DFT results

MACE-MPA-0 (machine-learned potential) predicts that Nb8NiPt3 [C2/m] has a S-wave velocity of the polycrystalline material of 2.055 km s⁻¹ and a Debye temperature from elastic wave velocities of 269.9 K.
WC predicts that As(Sb) (next to 4 Al) in GaAl₃Sb₄ [Amm2] (1/16 substitution) (remark: doubtful: it includes the strain energy of another functional's geometry) has a substitutional energy of -0.5 eV.
DFT (PBEsol) predicts that the ZrNb₂Mo₂ (001) surface [Cmcm] (4.7-Å-thick slab) has a density of states N(E) averaged over approximately EF ± 0.2 eV of 1.265 states/eV per atom.
MACE-MPA-0+D3(BJ) (machine-learned potential) predicts that Pb substituting for Sn (site 1 of 2) in ZrSnS3Se [P3m1] (1 in 6) has a substitutional energy of 1.4 eV.
HSE12 gives Cd₂OS [P3m1] a computed maximum gap around the Fermi energy of 0.957 eV and a computed ε(lowest unoccupied) − ε(highest occupied) of 0.957 eV.
DFT-LDA predicts that Zr₄CN₂O [Cmmm] (remark: doubtful: it includes the strain energy of another functional's geometry) has a mixing enthalpy with respect to Cmmm Zr₄C₃O and Cmmm Zr₄N₃O of -30.26 meV atom⁻¹.
DFT (PBEsol) gives Sc2TeSe [R3m] a c33 of 145.4 GPa, a c44 of 64.28 GPa and a Poisson's ratio νH in the Hill approximation of 0.253.
r2SCAN+D3(BJ)-ATM predicts that neutral Fᵢ in Ba₂CuWO₆ [I4/mmm] (30-atom supercell) has a total magnetization of the cell of 2 Bohr magnetons and a maximum site-projected spin moment of 0.558 Bohr magnetons.
SCAN+rVV10 predicts that Cd(Au) in Mg₂AuAg [Fm-3m] (1/16 substitution) (remark: doubtful: it includes the strain energy of another functional's geometry) has a substitutional energy of 1.4 eV.
DFT (PBEsol) gives a neutral In-on-Ag antisite in Sc4Ag2InAl [R-3m] (32-atom cell) a density of states N(E) averaged over approximately EF ± 0.4 eV of 0.838 states/eV per atom.
DFT (PBEsol) predicts that Sn(Nb) in a sheet of PdNb₂Te₆ (1/6 substitution) has a work function φ of 4.6 eV.
AM05 predicts that neutral Va(Ge) in Ti₄Co₇Ge₆ [Im-3m] (34-atom supercell) has a density of states N(E) averaged over approximately EF ± 0.4 eV of 0.697 states/eV per atom.
r2SCAN+D3(BJ)-ATM predicts that HfZr12Zn3 [P4/mmm] has a density of states N(E) averaged over approximately EF ± 0.4 eV of 0.961 states/eV per atom.
vdW-DF-cx gives Au₆In₅Bi [R32] a density of states N(E) averaged over approximately EF ± 0.4 eV of 0.375 states/eV per atom.
SG4 gives neutral Va(Al) in Mg₃CuAl₃Ge₂ [P31m] (27-atom supercell) a density of states N(E) averaged over approximately EF ± 0.4 eV of 0.285 states/eV per atom.
PET-OMat-S (machine-learned potential) gives neutral Va(Mg) in MgSe₂ [Pnnm] (24-site supercell, μ_Se at the Se-rich limit) a formation energy E_f of 1.6 eV.